{"formula": "Ru5Nb2Si3", "sg": "R-3m", "xc": "DFT (r2SCAN)", "volume [Å³ per atom]": 13.8}
{"formula": "Sc2GaTe", "sg": "Cmcm", "xc": "r2SCAN+rVV10", "volume [Å³ per atom]": 22.3}
{"formula": "Ga2PtLi", "sg": "Fm-3m", "xc": "DFT (r2SCAN)", "adsorption energy of H by r2SCAN [eV]": -0.06}
{"formula": "BiZrMg", "sg": "P4/nmm", "xc": "DFT (r2SCAN)", "density [g/cm³]": 7.35, "energy above competing phases [meV/atom]": -97, "cohesive energy [eV/atom]": 3.67, "states at Fermi level [per eV per atom]": 0.24}
{"formula": "PtRb2Te2", "sg": "Immm", "xc": "hybrid DFT (HSE06)", "calculated least direct gap [eV]": 2.30, "calculated band gap with spin-orbit coupling [eV]": 1.57}
{"formula": "BaAuZn2Ge", "sg": "I4mm", "case": "(103) surface", "xc": "DFT (r2SCAN)", "remark": "on the second side of (103), N next to Ba, H to Ge", "energy of NH3's fragments side by side in r2SCAN [eV]": 0.01}
{"formula": "(310)-oriented OsFe7 surface", "sg": "Im-3m", "xc": "DFT (r2SCAN)", "surface energy [J/m²]": 2.64}
{"formula": "Fe3Ni6Ga", "sg": "P21/m", "xc": "DFT (r2SCAN)", "volume [Å³ per atom]": 11.2}